Calculated properties

According to r²SCAN+rVV10, tetragonal AsCl5 (arsenic(V) chloride) in P4/nmm, No. 129 has a density ρ of 2.41 g cm⁻³, an energy relative to competing phases of 69 meV per atom and a cohesive energy E_c of 2.21 eV/atom.

According to r²SCAN, orthorhombic ZrAu2Al2 in Pbcm, No. 57 has a density ρ of 10.21 g cm⁻³, an energy relative to competing phases of 19 meV per atom, a cohesive energy E_c of 4.52 eV/atom and an electronic density of states at the Fermi level N(E_F) of 0.48 per eV per atom.